r²SCAN+rVV10 gives orthorhombic AgCdInS3 (C222) (elements: metals) a formation energy of the most stable exchange antisite pair of 0.25 eV.